Formula  Space group  Case  Method  Remark  Principal value of A(⁶⁹Ga) closest to zero [MHz]  Intermediate-magnitude principal value of the ⁶⁹Ga hyperfine tensor [MHz]  Largest-magnitude principal value of the ⁶⁹Ga hyperfine tensor [MHz]
wurtzite GaN  P63mc, hexagonal  Mn dopant on a Ga site next to an interstitial F atom, charge 0, spin 3/2, about Cs symmetry, nucleus: Ga with 4 N at 1.93 to 1.94 Å, 3.26 Å from the atom with the most spin, mean of 2 alike  HSE06  the isotropic part lacks core polarization  23.7  24.1  28.6